DFT results

| formula | system | theory | remark | result |
|---|---|---|---|---|
| amorphous In-Ga-Zn-O (In:Ga:Zn = 1:4:1) | O atom (bonded to 3 Ga; 3.71 Å from the defect) at interstitial H (charge -1; as a hydroxyl; nearest metals Ga at 2.4 Å, Zn at 2.5 Å, Zn at 2.5 Å, Ga at 2.8 Å and In at 3.0 Å) | r²SCAN | such values missed their lab check; a learned potential made the glass; it may ionize in a larger cell; metals trap two of the electrons, and in HSE06 such forms are almost never as stable as charge +1 | quadrupole coupling C_Q of ¹⁷O 4.83 MHz; field-gradient asymmetry η 0.43 |
| amorphous InGaZnO4 of low density (4.75 g/cm³) | O atom (bonded to 1 In, 1 Ga and 1 Zn; 3.58 Å from the defect) at interstitial H (charge +1; as a hydroxyl; nearest metals In at 2.6 Å, In at 2.6 Å, Ga at 2.8 Å, Zn at 3.4 Å and In at 3.5 Å) | HSE06 on r2SCAN geometries | such values missed their lab check; a learned potential made the glass | quadrupole coupling C_Q of ¹⁷O 5.97 MHz |